## H abstraction from CH₃CH₂OH* to give CH₃CHOH* and H* on Mo(110) bearing 1.7 PhEt per nm², 1.75 nm² cell, PhEt: ethylbenzene
harmonic transition-state theory on optB88-vdW//rev-vdW-DF2 results
remark: the same calculation in rev-vdW-DF2 missed its lab check on clean surfaces' barriers; the search may have missed a lower arrangement of the layer; any barrier to entering the layer is left out
common logarithm of the reaction probability per surface collision from the gas phase at 300 °C, layer blocking not included: -3.0

## NbBr₅* dissociation into NbBr₄* and Br* on Si-terminated NbSi₂(101̄2) with 9.8 preadsorbed H atoms per nm², A = 1.53 nm²
harmonic transition-state theory on r2SCAN+rVV10//rev-vdW-DF2 results
remark: the same calculation in rev-vdW-DF2 missed its lab check on clean surfaces' barriers; the surface itself rearranges; the layer rearranges into a higher form than its reference, and a lower one may exist; may be too fast, as any rise to the separated fragments isn't counted
common logarithm of the reaction probability per surface collision from the gas phase at 300 °C, layer blocking not included: 0.0

## IrCl(CO)₃* → IrCl(CO)₂* + CO* on Ir(111) precovered with 7.8 Si atoms/nm², A = 1.03 nm²
harmonic transition-state theory on optB88-vdW//rev-vdW-DF2 results
remark: the same calculation in rev-vdW-DF2 missed its lab check on clean surfaces' barriers; the barrier may be far too high, as the path may not begin at the reactant's lowest pose; only an estimate, as no saddle converged; may be too fast, as any rise to the separated fragments isn't counted
log10 of the reactive sticking coefficient at 300 °C: 0.0

## reaction Al(N(CH3)2)3* → Al(N(CH3)2)2* + N(CH3)2* on Al/Sc-terminated Al3Sc(111) precovered with 2.5 (Cp) per nm², A = 2.03 nm²
harmonic transition-state theory on RPBE//rev-vdW-DF2 results
remark: the surface itself rearranges; may be too fast, as any rise to the separated fragments isn't counted
common logarithm of the reaction probability per surface collision from the gas phase at 300 °C, layer blocking not included: -26.7

## surface step SiH₃CH₃* → CH₃* + SiH₃* on Si-terminated tetragonal WSi₂(112) with a preadsorbed W coverage of 18.5 nm⁻², A = 1.24 nm²
harmonic transition-state theory on rev-vdW-DF2 results
remark: this method missed its lab check on clean surfaces' barriers; the layer is metastable; only an estimate, as no saddle converged; further bonds break past the saddle
log10 of the reactive sticking coefficient at 300 °C: 0.0

## reaction Ru(dmbd)(CO)3* → Ru(dmbd)(CO)2* + CO* on Al-terminated RuAl(100) precovered with 1.9 CH3CH(CH2)CH3 per nm², 1.61 nm² cell, dmbd: 2,3-dimethylbutadiene
harmonic transition-state theory on rev-vdW-DF2 results
remark: this method missed its lab check on clean surfaces' barriers; the saddle has no imaginary mode on a rigid slab; any barrier to entering the layer is left out; may be too fast, as any rise to the separated fragments isn't counted
common logarithm of the reaction probability per surface collision from the gas phase at 300 °C, layer blocking not included: -0.1

## TaBr₅* → TaBr₄* + Br* on Al₃Ta(110), Al-terminated, 3.6 CH₃CH(CH₂)CH₃ nm⁻² precoverage, A = 1.4 nm²
harmonic transition-state theory on optB88-vdW//rev-vdW-DF2 results
remark: the same calculation in rev-vdW-DF2 missed its lab check on clean surfaces' barriers; the layer rearranges into a higher form than its reference, and a lower one may exist; any barrier to entering the layer is left out; may be too fast, as any rise to the separated fragments isn't counted
common logarithm of the reaction probability per surface collision from the gas phase at 300 °C, layer blocking not included: -2.8

## reaction SiH₃N(CH₃)₂* → SiH₂N(CH₃)₂* + H* on Co/Si-terminated CoSi(100) precovered with 1.9 (Cp) per nm², A = 1.56 nm²
harmonic transition-state theory on RPBE//rev-vdW-DF2 results
remark: may be too fast, as any rise to the separated fragments isn't counted
common logarithm of the reaction probability per surface collision from the gas phase at 300 °C, layer blocking not included: -2.2

## reaction Si3H8* → SiH3SiH2SiH2* + H* on Si-terminated MnP-type RhSi(011) (axes b < a < c) precovered with 4.4 PF3 per nm², A = 1.58 nm²
harmonic transition-state theory on optB88-vdW//rev-vdW-DF2 results
remark: the same calculation in rev-vdW-DF2 missed its lab check on clean surfaces' barriers; the saddle has no imaginary mode on a rigid slab; any barrier to entering the layer is left out
common logarithm of the reaction probability per surface collision from the gas phase at 300 °C, layer blocking not included: -2.6

## the reaction NiCp(NO)* → Ni(Cp)* + NO* on Ni/Si-terminated NiSi(111) precovered with 5.2 CH3 per nm², 1.16 nm² cell
harmonic transition-state theory on optB88-vdW//rev-vdW-DF2 results
remark: the same calculation in rev-vdW-DF2 missed its lab check on clean surfaces' barriers; the layer rearranges into a higher form than its reference, and a lower one may exist; may be too fast, as any rise to the separated fragments isn't counted
common logarithm of the reaction probability per surface collision from the gas phase at 300 °C, layer blocking not included: -0.9

## Si₂H₆(ads) → SiH₃SiH₂(ads) + H(ads) on MoSi₂(112) (tetragonal, Si termination, Cl precoverage 4.8 nm⁻²), A = 1.24 nm²
harmonic transition-state theory on optB88-vdW//rev-vdW-DF2 results
remark: the same calculation in rev-vdW-DF2 missed its lab check on clean surfaces' barriers; the surface itself rearranges; the layer rearranges into a higher form than its reference, and a lower one may exist; any barrier to entering the layer is left out; only an estimate, as no saddle converged
common logarithm of the reaction probability per surface collision from the gas phase at 300 °C, layer blocking not included: -4.7

## SiCl₄(ads) → SiCl₃(ads) + Cl(ads) on Si-terminated C54-TiSi₂(111), Cl-precovered at 10.3 nm⁻², A = 1.36 nm²
harmonic transition-state theory on rev-vdW-DF2 results
remark: this method missed its lab check on clean surfaces' barriers; the layer has a lower arrangement that the search missed; the barrier may be too high, as the path starts above the reactants' lowest state; the surface itself rearranges; counts from the reactant's rearranged layer; the top may be too high, as its layer is in a higher form than the reactant's; may include a further rebuilding of the surface; the barrier may be too low, as DFT didn't follow the whole path; may be too fast, as any rise to the separated fragments isn't counted
common logarithm of the reaction probability per surface collision from the gas phase at 300 °C, layer blocking not included: -18.0

## reaction Rh(EtCp)(cod)* → Rh(cyclo[C(CHCH3)CHCHCHCH])(cod)* + H* on Rh(211), cod: 1,5-cyclooctadiene
harmonic transition-state theory on optB88-vdW//rev-vdW-DF2 results
remark: the same calculation in rev-vdW-DF2 missed its lab check on barriers
log10 of the reactive sticking coefficient at 300 °C: 0.0

## the reaction AlH3(N(CH3)3)* → AlH2(N(CH3)3)* + H* on Al/Rh-terminated RhAl(110) precovered with 15.8 Al per nm², 1.01 nm² cell
harmonic transition-state theory on rev-vdW-DF2 results
remark: this method missed its lab check on clean surfaces' barriers; the barrier may be too high, as the path starts above the reactants' lowest state; the surface itself rearranges; may be too fast, as any rise to the separated fragments isn't counted
log10 of the reactive sticking coefficient at 300 °C: 0.0

## reaction AlH3(N(CH3)3)* → AlH3* + N(CH3)3* on Al-terminated θ-CuAl2(001) precovered with 3.3 (Cp) per nm², A = 1.83 nm²
harmonic transition-state theory on optB88-vdW//rev-vdW-DF2 results
remark: the same calculation in rev-vdW-DF2 missed its lab check on clean surfaces' barriers; the barrier may be far too high, as the path may not begin at the reactant's lowest pose; the saddle has no imaginary mode on a rigid slab; the surface itself rearranges; the layer rearranges into a higher form than its reference, and a lower one may exist; the search may have missed a lower arrangement of the layer; any barrier to entering the layer is left out; may be too fast, as any rise to the separated fragments isn't counted
common logarithm of the reaction probability per surface collision from the gas phase at 300 °C, layer blocking not included: -4.5

## Si₂H₆* → SiH₃SiH₂* + H* on Ru(101̄5) with 2.4 nm⁻² of preadsorbed N,N'-dimethylacetamidinate, 1.69 nm² cell, Me-amd: N,N'-dimethylacetamidinate
harmonic transition-state theory on rev-vdW-DF2 results
remark: this method missed its lab check on clean surfaces' barriers; any barrier to entering the layer is left out
common logarithm of the reaction probability per surface collision from the gas phase at 300 °C, layer blocking not included: 0.0